Simulation summary

When WHf$_4$N$_4$ (I4/m) (ε$_{biax}$ = +2.4% in the (100) plane) is calculated with MACE-MPA-0 (machine-learned potential), the strain-induced change in total energy is 17.20 meV/atom and the mean in-plane stress (negative in compression) is 8.900 GPa.
We ran r2SCAN on Sc9Al3O2 (P-3m1) (-3.6% uniaxial strain along [11-20], other dimensions held) and found that its strain-induced change in total energy is 14.13 meV/atom and its σ$_{uniaxial}$ (tensile > 0) is -7.071 GPa.
When ordered CrS$_{1.5}$Se$_{0.5}$ (P3m1) (ε$_{biax}$ = +0.5% in the (0001) plane) is calculated with r²SCAN+rVV10, the strain-induced change in total energy is 0.629 meV/atom and the mean in-plane stress (negative in compression) is 1.222 GPa.
When C$_{13}$H$_{11}$Br$_2$N$_2$Sb (Cm) (ε$_{biax}$ = -0.8% in the (001) plane) is calculated with PBEsol, the strain-induced change in total energy is 0.052 meV/atom and the mean in-plane stress (negative in compression) is -0.082 GPa.
We ran PET-OMat-S (machine-learned potential) on Sn$_2$InCuO$_6$ (R3) ([0001] axis strained uniaxially by -1.5%) and found that its strain-induced change in total energy is 0.974 meV/atom and its σ$_{uniaxial}$ (tensile > 0) is -1.550 GPa.
We ran PET-MAD-S 1.6 (machine-learned potential) on InCu$_2$Y$_2$ (P4/mbm) ([110] axis strained uniaxially by +2.4%) and found that its strain-induced change in total energy is 2.670 meV/atom and its σ$_{uniaxial}$ (tensile > 0) is 1.719 GPa.
We ran PET-MAD-S 1.6+D3(BJ) (machine-learned potential) on TaLuO$_4$ (Cmc2$_1$) ([001] axis strained uniaxially by +1%) and found that its strain-induced change in total energy is 0.823 meV/atom and its σ$_{uniaxial}$ (tensile > 0) is 2.056 GPa.
We ran MACE-MPA-0 (machine-learned potential) on PdTcO$_4$ (P2$_1$/c) (ε$_{biax}$ = +3% in the (001) plane) and found that its strain-induced change in total energy is 12.08 meV/atom and its mean in-plane stress (negative in compression) is 5.347 GPa.